At the r²SCAN level, an O atom (bonded to 2 In and 1 Zn; 1.98 Å from the defect) at interstitial H (charge +1; as a hydroxyl; nearest metals Zn at 2.4 Å, Zn at 2.5 Å, Zn at 2.5 Å, In at 2.6 Å and In at 3.0 Å) in amorphous oxide with a metal composition of In:Ga:Zn = 2:1:2 (remark: such values missed their lab check; a learned potential made the glass; includes a lasting rearrangement of the glass) shows a C_Q (e²qQ/h) of ¹⁷O of 4.98 MHz and an electric-field-gradient (EFG) asymmetry η of 0.75. According to r²SCAN, an O atom (of a hydroxyl; neighbours Zn at 1.99 Å (which has 4 O), Zn at 2.03 Å (4 O), Zn at 2.12 Å (6 O); H at 0.986 Å; 0.99 Å from the defect) at interstitial H (charge +1; as a hydroxyl; nearest metals Zn at 2.3 Å, Zn at 2.4 Å, In at 2.5 Å, Zn at 2.5 Å and Zn at 2.6 Å) in In-Zn-O in the amorphous phase (In:Zn at. ratio 1:2) (remark: such values missed their lab check; a learned potential made the glass) has a C_Q (e²qQ/h) of ¹⁷O of -5.05 MHz and an electric-field-gradient (EFG) asymmetry η of 0.42. According to HSE06 on r²SCAN geometries, an O atom (bonded to 2 In and 1 Zn at 1.97 to 2.06 Å) in amorphous oxide with a metal composition of In:Ga:Zn = 5:1:6 (defect-free, quenched sample 7) (remark: such values missed their lab check; a learned potential made the glass) has a C_Q (e²qQ/h) of ¹⁷O of 6.61 MHz. At the r²SCAN level, an O atom (bonded to 2 In and 1 Ga at 1.82 to 2.27 Å) in amorphous oxide with a metal composition of In:Ga:Zn = 3:2:1 (defect-free, quenched sample 6) (remark: such values missed their lab check; a learned potential made the glass) shows a C_Q (e²qQ/h) of ¹⁷O of 5.23 MHz and an electric-field-gradient (EFG) asymmetry η of 0.44. At the LAK on r²SCAN geometries level, an O atom (bonded to 2 Ga and 1 Zn; 3.07 Å from the defect) at an O vacancy holding one H (charge +1; as H on metal; the missing O was bonded to 2 In and 2 Zn; nearest metals Zn at 2.0 Å, In at 2.3 Å, In at 2.3 Å, Zn at 3.0 Å and Zn at 3.1 Å) in amorphous oxide with a metal composition of In:Ga:Zn = 2:1:3 (remark: such values missed their lab check; a learned potential made the glass) shows a C_Q (e²qQ/h) of ¹⁷O of 4.84 MHz. According to r²SCAN, an O atom (neighbours Zn at 1.93 Å (which has 4 O), Zn at 1.95 Å (4 O), Zn at 2.17 Å (4 O), In at 2.20 Å (5 O); 2.61 Å from the defect) at an O vacancy (charge +2; the missing O was bonded to 1 In and 3 Zn; nearest metals In at 1.9 Å, Zn at 2.2 Å, Zn at 2.6 Å, Zn at 3.0 Å and Zn at 3.3 Å) in In-Zn-O in the amorphous phase (In:Zn at. ratio 1:1) (remark: such values missed their lab check; a learned potential made the glass; includes a lasting rearrangement of the glass) has a C_Q (e²qQ/h) of ¹⁷O of -3.55 MHz and an electric-field-gradient (EFG) asymmetry η of 0.45. According to r²SCAN, an O atom (bonded to 1 In and 3 Zn; 2.91 Å from the defect) at interstitial H (charge -1; as H on metal; nearest metals Zn at 1.7 Å, Zn at 1.7 Å, Zn at 2.1 Å, Zn at 2.6 Å and In at 3.1 Å) in In-Zn-O in the amorphous phase (In:Zn at. ratio 1:5) (remark: such values missed their lab check; a learned potential made the glass; usually not the lowest form at this charge) has a C_Q (e²qQ/h) of ¹⁷O of -1.56 MHz and an electric-field-gradient (EFG) asymmetry η of 0.42. At the HSE06 on r²SCAN geometries level, an O atom (bonded to 3 In; 3.19 Å from the defect) at interstitial H (charge -1; as H on metal; nearest metals Zn at 1.6 Å, In at 1.9 Å, In at 3.0 Å, In at 3.4 Å and In at 3.5 Å) in amorphous In-Ga-Zn oxide (In:Ga:Zn = 3:1:1) (remark: such values missed their lab check; a learned potential made the glass; usually not the lowest form at this charge) shows a C_Q (e²qQ/h) of ¹⁷O of 3.97 MHz. According to LAK on r²SCAN geometries, an O atom (neighbours Ga at 1.88 Å (which has 5 O), In at 2.04 Å (5 O), In at 2.18 Å (4 O); 3.87 Å from the defect) at an O vacancy with one H 3.1 Å away (charge -1; as H on metal; the missing O was bonded to 1 In, 1 Ga and 2 Zn; the metals nearest to the vacant site are In at 1.7 Å, In at 2.1 Å, Zn at 2.2 Å, Ga at 2.7 Å and Zn at 3.2 Å) in amorphous oxide with a metal composition of In:Ga:Zn = 1:1:2 (remark: such values missed their lab check; a learned potential made the glass; metals trap two of the electrons, and in HSE06 such forms are almost never as stable as charge +1; includes a lasting rearrangement of the glass) has a C_Q (e²qQ/h) of ¹⁷O of 3.14 MHz and an electric-field-gradient (EFG) asymmetry η of 0.61. According to HSE06 on r²SCAN geometries, an O atom (bonded to 4 Zn; 3.32 Å from the defect) at interstitial H (charge -1; as H on metal; nearest metals Zn at 1.6 Å, Zn at 1.8 Å, Ga at 2.5 Å, Zn at 3.1 Å and In at 3.2 Å) in amorphous oxide with a metal composition of In:Ga:Zn = 1:3:6 (remark: such values missed their lab check; a learned potential made the glass; usually not the lowest form at this charge) has a C_Q (e²qQ/h) of ¹⁷O of 2.71 MHz. At the r²SCAN level, an O atom (bonded to 1 In and 2 Zn at 1.92 to 2.05 Å) in amorphous oxide with a metal composition of In:Ga:Zn = 1:3:2 (defect-free, quenched sample 6) (remark: such values missed their lab check; a learned potential made the glass) shows a C_Q (e²qQ/h) of ¹⁷O of 4.73 MHz and an electric-field-gradient (EFG) asymmetry η of 0.12. According to LAK on r²SCAN geometries, an O atom (bonded to 2 In and 1 Ga; 3.34 Å from the defect) at an O vacancy with one H 4.0 Å away (charge -1; as H on metal; the missing O was bonded to 2 In and 2 Zn; the metals nearest to the vacant site are In at 1.3 Å, In at 1.7 Å, In at 2.8 Å, Zn at 3.8 Å and Ga at 3.8 Å) in amorphous oxide with a metal composition of In:Ga:Zn = 3:1:2 (remark: such values missed their lab check; a learned potential made the glass; metals trap two of the electrons, and in HSE06 such forms are almost never as stable as charge +1) has a C_Q (e²qQ/h) of ¹⁷O of 4.51 MHz. At the LAK on r²SCAN geometries level, an O atom (bonded to 3 Ga; 2.78 Å from the defect) at an O vacancy (charge 0; the missing O was bonded to 1 In and 2 Ga; nearest metals Ga at 1.4 Å, In at 1.7 Å, Ga at 2.6 Å, Ga at 3.5 Å and Ga at 3.5 Å) in amorphous In-Ga oxide (In:Ga = 1:5) (remark: such values missed their lab check; a learned potential made the glass; includes a lasting rearrangement of the glass) shows a C_Q (e²qQ/h) of ¹⁷O of 4.36 MHz. According to LAK on r²SCAN geometries, an O atom (bonded to 1 In and 2 Ga; 3.88 Å from the defect) at an O vacancy with one H 2.6 Å away (charge -1; as H on metal; the missing O was bonded to 3 In; the metals nearest to the vacant site are In at 1.5 Å, In at 2.0 Å, In at 2.3 Å, Ga at 3.1 Å and Zn at 3.2 Å) in amorphous oxide with a metal composition of In:Ga:Zn = 2:3:1 (remark: such values missed their lab check; a learned potential made the glass; metals trap two of the electrons, and in HSE06 such forms are almost never as stable as charge +1) has a C_Q (e²qQ/h) of ¹⁷O of -5.32 MHz. At the r²SCAN level, an O atom (bonded to 3 Ga; 2.96 Å from the defect) at an O vacancy (charge +2; the missing O was bonded to 3 Ga and 1 Zn; nearest metals Ga at 1.9 Å, Ga at 2.3 Å, Zn at 2.5 Å, Ga at 2.8 Å and Ga at 3.0 Å) in amorphous Ga-Zn oxide (Ga:Zn = 5:1) (remark: such values missed their lab check; a learned potential made the glass; includes a lasting rearrangement of the glass) shows a C_Q (e²qQ/h) of ¹⁷O of 5.90 MHz and an electric-field-gradient (EFG) asymmetry η of 0.28. According to HSE06 on r²SCAN geometries, an O atom (bonded to 4 Zn at 1.95 to 2.02 Å) in amorphous oxide with a metal composition of In:Ga:Zn = 1:1:4 (defect-free, quenched sample 5) (remark: such values missed their lab check; a learned potential made the glass; the sign means little, as η is near 1) has a C_Q (e²qQ/h) of ¹⁷O of 1.76 MHz. According to LAK on r²SCAN geometries, an O atom (bonded to 1 Ga and 3 Zn; 3.86 Å from the defect) at an O vacancy holding one H (charge -1; as H on metal; the missing O was bonded to 2 Ga and 2 Zn; nearest metals Ga at 1.1 Å, Ga at 1.7 Å, Zn at 2.3 Å, Zn at 2.4 Å and Zn at 3.5 Å) in Ga-Zn-O in the amorphous phase (Ga:Zn at. ratio 1:1) (remark: such values missed their lab check; a learned potential made the glass; metals trap two of the electrons) has a C_Q (e²qQ/h) of ¹⁷O of 4.02 MHz. According to LAK on r²SCAN geometries, an O atom (bonded to 3 In and 1 Ga; 2.52 Å from the defect) at an O vacancy holding one H (charge -1; as H on metal; the missing O was bonded to 3 In and 1 Ga; nearest metals Ga at 1.7 Å, In at 1.9 Å, In at 2.4 Å, In at 2.5 Å and In at 3.6 Å) in amorphous In-Ga oxide (In:Ga = 3:1) (remark: such values missed their lab check; a learned potential made the glass; it may ionize in a larger cell; metals trap two of the electrons, and in HSE06 such forms are almost never as stable as charge +1; the sign means little, as η is near 1) has a C_Q (e²qQ/h) of ¹⁷O of -2.99 MHz. According to r²SCAN, an O atom (bonded to 1 In and 3 Zn; 2.41 Å from the defect) at an O vacancy holding two H (charge 0; as two H on metals; the missing O was bonded to 3 In and 1 Zn; nearest metals In at 1.7 Å, Zn at 2.3 Å, In at 2.4 Å, In at 2.7 Å and In at 3.6 Å) in In-Zn-O in the amorphous phase (In:Zn at. ratio 1:3) (remark: such values missed their lab check; a learned potential made the glass) has a C_Q (e²qQ/h) of ¹⁷O of 3.12 MHz and an electric-field-gradient (EFG) asymmetry η of 0.49. According to r²SCAN, an O atom (of a hydroxyl; neighbours Ga at 1.95 Å (which has 4 O), Zn at 2.05 Å (4 O), Zn at 2.11 Å (4 O); H at 1.021 Å; 1.02 Å from the defect) at an O vacancy holding two H (charge +2; as one H on metal and a hydroxyl; the missing O was bonded to 2 In and 2 Zn; nearest metals In at 2.1 Å, In at 2.1 Å, Zn at 2.2 Å, Zn at 2.5 Å and Ga at 3.4 Å) in amorphous InGaZnO4 generated with a cooling rate of 3 K/ps (remark: such values missed their lab check; a learned potential made the glass) has a C_Q (e²qQ/h) of ¹⁷O of -2.78 MHz and an electric-field-gradient (EFG) asymmetry η of 0.82. According to r²SCAN, an O atom (bonded to 2 In and 1 Ga; 3.27 Å from the defect) at interstitial H (charge -1; as a hydroxyl; nearest metals In at 2.5 Å, Ga at 2.7 Å, In at 2.8 Å, In at 2.8 Å and Ga at 2.9 Å) in In-Ga-O in the amorphous phase (In:Ga at. ratio 2:1) (remark: such values missed their lab check; a learned potential made the glass; it may ionize in a larger cell; metals trap two of the electrons, and in HSE06 such forms are almost never as stable as charge +1; includes a lasting rearrangement of the glass) has a C_Q (e²qQ/h) of ¹⁷O of 4.10 MHz and an electric-field-gradient (EFG) asymmetry η of 0.56. At the HSE06 on r²SCAN geometries level, an O atom (bonded to 1 In and 2 Ga; 2.38 Å from the defect) at interstitial H (charge +1; as a hydroxyl; nearest metals Ga at 2.3 Å, Ga at 2.4 Å, In at 2.8 Å, Ga at 3.0 Å and Ga at 3.0 Å) in In-Ga-O in the amorphous phase (In:Ga at. ratio 1:2) (remark: such values missed their lab check; a learned potential made the glass) shows a C_Q (e²qQ/h) of ¹⁷O of 5.28 MHz. According to LAK on r²SCAN geometries, an O atom (neighbours Ga at 1.85 Å (which has 4 O), Ga at 1.91 Å (5 O), Ga at 1.96 Å (5 O); 2.31 Å from the defect) at an O vacancy (charge +2; the missing O was bonded to 4 Ga; nearest metals Ga at 2.1 Å, Ga at 2.2 Å, Ga at 2.3 Å, Ga at 2.5 Å and Ga at 3.4 Å) in non-crystalline Ga2O3 (remark: such values missed their lab check; a learned potential made the glass) has a C_Q (e²qQ/h) of ¹⁷O of 6.04 MHz and an electric-field-gradient (EFG) asymmetry η of 0.76. According to r²SCAN, an O atom (bonded to 1 In and 2 Ga; 1.79 Å from the defect) at an O vacancy with one H 2.4 Å away (charge -1; as H on metal; the missing O was bonded to 1 In and 2 Ga; the metals nearest to the vacant site are Ga at 1.3 Å, In at 1.9 Å, Ga at 2.2 Å, Ga at 3.6 Å and In at 3.6 Å) in In-Ga-O in the amorphous phase (In:Ga at. ratio 1:1) (remark: such values missed their lab check; a learned potential made the glass; metals trap two of the electrons, and in HSE06 such forms are almost never as stable as charge +1) has a C_Q (e²qQ/h) of ¹⁷O of 5.27 MHz and an electric-field-gradient (EFG) asymmetry η of 0.68. At the HSE06 on r²SCAN geometries level, an O atom (bonded to 2 Ga and 2 Zn; 3.49 Å from the defect) at an O vacancy holding one H (charge +1; as H on metal; the missing O was bonded to 2 Ga and 1 Zn; nearest metals Ga at 1.6 Å, Zn at 2.6 Å, Ga at 2.7 Å, Ga at 2.9 Å and Ga at 3.1 Å) in amorphous oxide with a metal composition of In:Ga:Zn = 1:2:1 (remark: such values missed their lab check; a learned potential made the glass) shows a C_Q (e²qQ/h) of ¹⁷O of -3.31 MHz. At the LAK on r²SCAN geometries level, an O atom (of a hydroxyl; neighbours Zn at 2.03 Å (which has 4 O), Ga at 2.09 Å (5 O), Zn at 2.09 Å (4 O); H at 0.973 Å; 0.97 Å from the defect) at interstitial H (charge +1; as a hydroxyl; nearest metals Ga at 2.3 Å, Zn at 2.5 Å, Zn at 2.5 Å, Ga at 2.9 Å and Ga at 3.1 Å) in Ga-Zn-O in the amorphous phase (Ga:Zn at. ratio 2:1) (remark: such values missed their lab check; a learned potential made the glass) shows a C_Q (e²qQ/h) of ¹⁷O of -5.47 MHz and an electric-field-gradient (EFG) asymmetry η of 0.48. According to r²SCAN, an O atom (of a hydroxyl; neighbours In at 2.26 Å (which has 5 O), In at 2.26 Å (6 O), In at 2.30 Å (5 O); H at 1.020 Å; 1.02 Å from the defect) at interstitial H (charge +1; as a hydroxyl; nearest metals In at 2.6 Å, In at 2.6 Å, In at 2.6 Å, In at 2.8 Å and Zn at 2.8 Å) in amorphous In-Zn oxide (In:Zn = 5:1) (remark: such values missed their lab check; a learned potential made the glass; includes a lasting rearrangement of the glass; the sign means little, as η is near 1) has a C_Q (e²qQ/h) of ¹⁷O of -3.46 MHz and an electric-field-gradient (EFG) asymmetry η of 0.92. According to HSE06 on r²SCAN geometries, an O atom (bonded to 4 In; 3.50 Å from the defect) (the higher in coupling of 2 such) at an O vacancy (charge +2; the missing O was bonded to 3 In; nearest metals In at 2.2 Å, In at 2.3 Å, In at 2.4 Å, In at 3.1 Å and In at 3.2 Å) in amorphous In2O3 (remark: such values missed their lab check; a learned potential made the glass; the sign means little, as η is near 1) has a C_Q (e²qQ/h) of ¹⁷O of -1.91 MHz. According to LAK on r²SCAN geometries, an O atom (bonded to 2 In and 1 Ga; 1.93 Å from the defect) at interstitial H (charge -1; as a hydroxyl; nearest metals In at 2.5 Å, In at 2.7 Å, In at 2.8 Å, Ga at 2.8 Å and Ga at 2.9 Å) in amorphous oxide with a metal composition of In:Ga:Zn = 10:1:1 (remark: such values missed their lab check; a learned potential made the glass; it may ionize in a larger cell; metals trap two of the electrons, and in HSE06 such forms are almost never as stable as charge +1) has a C_Q (e²qQ/h) of ¹⁷O of 4.09 MHz. According to HSE06 on r²SCAN geometries, an O atom (bonded to 2 Ga and 2 Zn at 1.88 to 2.15 Å) in amorphous oxide with a metal composition of In:Ga:Zn = 1:4:1 (defect-free, quenched sample 7) (remark: such values missed their lab check; a learned potential made the glass) has a C_Q (e²qQ/h) of ¹⁷O of -1.63 MHz. According to LAK on r²SCAN geometries, an O atom (bonded to 4 Zn; 2.61 Å from the defect) at an O vacancy holding one H (charge +1; as H on metal; the missing O was bonded to 4 Zn; nearest metals Zn at 1.6 Å, Zn at 2.0 Å, Zn at 2.1 Å, Zn at 2.9 Å and Zn at 3.5 Å) in Ga-Zn-O in the amorphous phase (Ga:Zn at. ratio 1:5) (remark: such values missed their lab check; a learned potential made the glass) has a C_Q (e²qQ/h) of ¹⁷O of -1.47 MHz. At the r²SCAN level, an O atom (bonded to 1 In, 1 Ga and 2 Zn; 2.69 Å from the defect) at an O vacancy holding two H (charge +2; as one H on metal and a hydroxyl; the missing O was bonded to 3 In and 1 Zn; nearest metals In at 2.1 Å, In at 2.3 Å, Zn at 2.3 Å, In at 2.6 Å and Ga at 3.3 Å) in amorphous In-Ga-Zn oxide (In:Ga:Zn = 4:1:1) (remark: such values missed their lab check; a learned potential made the glass; the sign means little, as η is near 1) shows a C_Q (e²qQ/h) of ¹⁷O of 2.73 MHz and an electric-field-gradient (EFG) asymmetry η of 0.91.